Calculated properties

## monoclinic HfO2 [P21/c, #14], Hf-site vacancy (V(Hf)), charge -3, spin 1/2, about C1 symmetry, nucleus: Hf with 7 O at 2.05 to 2.25 Å, 4.05 Å from the atom with the most spin
PBEsol on HSE06 geometries results
remark: this charge is never the stable one; the isotropic part lacks core polarization
¹⁷⁷Hf isotropic hyperfine parameter a_iso: 9.99 MHz
b(¹⁷⁷Hf) in A∥ = a + 2b: 3.51 MHz